Simulation summary

Formula  Symmetry  System  Functional  Remark  Result
Co2Si (cobalt silicide)  Pnma  randomly distributed Si_Co substitutional defects, defect site fraction 6.2/100 overall, 9% on Co sites, FM initial guess, static ions, mean over x, y and z, σ = σ_↑ + σ_↓  PBEsol + Kubo-Greenwood  may be somewhat high, as the method gives the perfect crystal a resistivity too; spin mixing could raise it; the host has few or slow carriers, so it may be off severalfold; any ferromagnetism of this host is weak, and may not be real  residual electrical resistivity 185 μΩ-cm; residual resistivity per unit defect concentration 30 μΩ cm per % of sites
intermetallic Al2Sc  Fd-3m  random vacancies on the Al sublattice, 5.9 defects per 100 lattice sites, i.e. 9% of the Al sublattice, static lattice, directionally averaged  LDA + Kubo-Greenwood on PBEsol geometries  -  residual electrical resistivity 81.6 μΩ-cm; residual resistivity per unit defect concentration 14 μΩ cm per % of sites
Ta  Im-3m  randomly distributed Sb_Ta substitutional defects, concentration of 12.0 per 100 host sites, no thermal vibrations, isotropic average  LDA + Kubo-Greenwood on PBEsol geometries  -  residual electrical resistivity 82.0 μΩ-cm; residual resistivity per unit defect concentration 6.8 μΩ cm per % of sites
intermetallic NiAl  Pm-3m  randomly distributed Mg_Al substitutional defects, 25.0 defects per 100 lattice sites, i.e. 50% of the Al sublattice, static lattice, directionally averaged  r2SCAN + Kubo-Greenwood on PBEsol geometries  -  residual electrical resistivity 9.8 μΩ-cm; residual resistivity per unit defect concentration 0.39 μΩ cm per % of sites
intermetallic RhAl  Pm-3m  randomly distributed Si_Al substitutional defects, 11.8 defects per 100 lattice sites, i.e. 24% of the Al sublattice, static lattice, directionally averaged  LDA + Kubo-Greenwood on PBEsol geometries  over 15% unsure, as the sampled cells differ; the extrapolation to zero broadening is over 20% unsure; a cell changed shape, which a film might not allow  residual electrical resistivity 12.3 μΩ-cm; residual resistivity per unit defect concentration 1.0 μΩ cm per % of sites
intermetallic RuAl  Pm-3m  randomly distributed Pd_Ru substitutional defects, 11.8 defects per 100 lattice sites, i.e. 24% of the Ru sublattice, static lattice, directionally averaged  r2SCAN + Kubo-Greenwood on PBEsol geometries  -  residual electrical resistivity 23.4 μΩ-cm; residual resistivity per unit defect concentration 2.0 μΩ cm per % of sites
Ru  P63/mmc  randomly distributed Sb_Ru substitutional defects, concentration of 12.0 per 100 host sites, no thermal vibrations, isotropic average  LDA + Kubo-Greenwood on PBEsol geometries  -  residual electrical resistivity 90.9 μΩ-cm; residual resistivity per unit defect concentration 7.6 μΩ cm per % of sites
Rh  Fm-3m  randomly distributed Nb_Rh substitutional defects, concentration of 5.8 per 100 host sites, no thermal vibrations, isotropic average  r2SCAN + Kubo-Greenwood on PBEsol geometries  -  residual electrical resistivity 15.1 μΩ-cm; residual resistivity per unit defect concentration 2.6 μΩ cm per % of sites
amorphous Ru36Mo54N10 (a-Ru36Mo54N10)  -  simulated melt quench, clamped nuclei  LDA + Kubo-Greenwood on PBEsol geometries  the same calculation in r2SCAN missed its lab check on glasses; a learned potential made the glass  residual electrical resistivity 111 μΩ-cm
amorphous Ru24Mo36N40 (a-Ru24Mo36N40)  -  simulated melt quench, clamped nuclei  r2SCAN + Kubo-Greenwood on PBEsol geometries  this method missed its lab check on glasses; a learned potential made the glass  residual electrical resistivity 203 μΩ-cm
intermetallic CoAl  Pm-3m  anti-site disordering, order parameter η = 0.75 (η = 1 ordered, η = 0 random), parallel initial spins, ions fixed, isotropic average, Mott two-current model (channel conductivities added)  PBEsol + Kubo-Greenwood  not checked against measurements; spin mixing could raise it; functionals differ widely on it; from only two cells  residual electrical resistivity 128 μΩ-cm
CuAl2  I4/mcm  randomly placed In atoms on Al sites, 6.2 per 100 lattice sites, or 9% of the Al sites, atoms at rest, averaged over directions  PBEsol + Kubo-Greenwood  the extrapolation to zero broadening is over 20% unsure; may be somewhat high, as the method gives the perfect crystal a resistivity too  residual electrical resistivity 2.8 μΩ-cm; residual resistivity per unit defect concentration 0.45 μΩ cm per % of sites
intermetallic Al3Sc  Pm-3m  randomly distributed Pd_Al substitutional defects, 12.0 defects per 100 lattice sites, i.e. 16% of the Al sublattice, static lattice, directionally averaged  r2SCAN + Kubo-Greenwood on PBEsol geometries  -  residual electrical resistivity 94.8 μΩ-cm; residual resistivity per unit defect concentration 7.9 μΩ cm per % of sites
TiSi2 (titanium silicide)  Cmcm  randomly located oxygen interstitial defects (O_i), 12.1 per 100 lattice sites, begun on the site that a later DFT search found, atoms at rest, averaged over directions  r2SCAN + Kubo-Greenwood on PBEsol geometries  not checked against measurements  residual electrical resistivity 210 μΩ-cm; residual resistivity per unit defect concentration 17 μΩ cm per % of sites
W  Im-3m  randomly placed In atoms on W sites, 12.0 per 100 lattice sites, atoms at rest, averaged over directions  LDA + Kubo-Greenwood on PBEsol geometries  spin-orbit coupling, which is left out, would probably raise it  residual electrical resistivity 132 μΩ-cm; residual resistivity per unit defect concentration 11 μΩ cm per % of sites